amorphous Si56Ca44 oxynitride with 18% N was studied in r2SCAN+rVV10 (remark: a learned potential made the glass), where its mass density equals 2.855 g cm⁻³, its Young's modulus of elasticity equals 84.2 GPa, its mean cation coordination number equals 4.91, its mean nearest-neighbour bond distance equals 2.066 Å and its energy of formation equals -2.84 eV per atom.

amorphous Al37Zr35La28 oxynitride with 49% N was studied in r2SCAN+rVV10 (remark: a learned potential made the glass), where its mass density equals 5.122 g cm⁻³, its Young's modulus of elasticity equals 123 GPa, its mean cation coordination number equals 5.29, its mean nearest-neighbour bond distance equals 2.201 Å and its energy of formation equals -2.51 eV per atom.